Calculated properties

crystal & space group & functional & remark & enthalpy of mixing ΔH_mix from the Cmc21 end members Ag2SnS2Te and Au2SnS2Te [meV/atom] \\
\hline
Ag3AuSn2S4Te2 & P1, no. 1 & HSE06 & doubtful: it includes the strain energy of another functional's geometry & 10.83 \\
AgAuSnS2Te & Cc & r2SCAN & doubtful: it includes the strain energy of another functional's geometry & 4.035 \\